{"compound": "Sn2Ni3Cu2", "space_group": "Cm, No. 8", "system": "(010)-oriented surface, 9.7 Å film", "method": "HISS", "density of states N(E) averaged over approximately E_F ± 0.2 eV [states/eV per atom]": 0.358}
{"compound": "MnPd2Te4", "space_group": "I4_1/amd, No. 141", "system": "Sb atom occupying a Te lattice site (Sb(Te)), 1 in 16", "method": "r²SCAN", "density of states N(E) averaged over approximately E_F ± 0.4 eV [states/eV per atom]": 0.616, "spin polarization near the Fermi level [%]": -16.72, "total magnetic moment per cell [Bohr magnetons]": 14.7, "max. atomic spin moment m_s [Bohr magnetons]": 4.192}
{"compound": "Ag3HfS4", "space_group": "P-43m, No. 215", "system": "neutral Ag-on-Hf antisite (Ag(Hf)), 32-atom cell, from the pure elements", "method": "AM05", "remark": "doubtful: it includes the strain energy of another functional's geometry", "defect formation energy [eV]": 6.82}
{"compound": "ordered In0.1Ga0.5Al0.4P0.6Sb0.4", "space_group": "Cm, No. 8", "method": "HSE06", "computed VBM–CBM gap [eV]": 0.40}
{"compound": "W2TaZrC4", "space_group": "P2_1/m, No. 11", "system": "(010)-oriented surface, 4.7 Å film", "method": "r²SCAN", "WF [eV]": 4.13}
{"compound": "MgSc2Hf", "space_group": "P4/mmm", "method": "MGGAC", "computed VBM–CBM gap [eV]": 0.00}
{"compound": "AlZn2Mg2", "space_group": "P4/mbm, No. 127", "system": "(100)-oriented surface, 13.2 Å film", "method": "PBEsol", "surface formation energy [J m⁻²]": 1.07}
{"compound": "Ir2YO6", "space_group": "P-31m, No. 162", "method": "MS-B86bl", "remark": "not the ground state", "magnetization M [μB/atom]": 0.33}
{"compound": "ScAg2In", "space_group": "Fm-3m", "system": "neutral In-on-Ag antisite, 64-atom cell, from the pure elements", "method": "PET-OMAD-S (machine-learned potential)", "defect formation energy [eV]": 0.45}
{"compound": "CoTa5", "space_group": "C2/m, No. 12", "system": "(100)-oriented surface, 4.8 Å film", "method": "MACE-MPA-0 (machine-learned potential)", "surface formation energy [J m⁻²]": 2.67}
{"compound": "Al4Ga4N7P", "space_group": "Pm, No. 6", "system": "neutral vacant Ga site (Va(Ga)) (site 4 of 4), 32-atom cell", "method": "r²SCAN", "average outward displacement of the defect's nearest neighbors [Å]": 0.294, "max. displacement of host atoms [Å]": 0.465}
{"compound": "Bi2CoHf4", "space_group": "I4/mcm, No. 140", "system": "(101)-oriented surface, 11.5 Å film", "method": "r²SCAN", "average nearest-neighbor distance [Å]": 2.678, "separation of the film's two opposite outermost atomic planes [Å]": 10.58, "closest atom–atom distance [Å]": 2.398}